Computed values

* Sc2AlGaN4 (C2/m): HSE06 calculated band gap Eg 2.29 eV
* tetragonal PbTiO3 (P4mm), +2% biaxial strain in the (100) plane: HSE06 calculated band gap Eg 3.13 eV
* orthorhombic MgCd3SeTe3 (No. 38): HSE06 calculated band gap Eg 1.62 eV
* trigonal Al3NAs2 (No. 156): PBEsol calculated band gap Eg 0.00 eV
* tetragonal BaMgO2 (No. 129): SCAN0 calculated band gap Eg 5.17 eV
* gallium nitride (GaN): r²SCANh calculated band gap Eg 3.04 eV [expt.: band gap 3.5 eV (2H, 2 K, gap at Gamma)]
* tetragonal Ti5Rh4Al (No. 123): HSE06 calculated band gap Eg 0.00 eV
* tetragonal ordered AlP0.5As0.5 (No. 115), -1.2% [001] uniaxial strain: HSE06 calculated band gap Eg 1.93 eV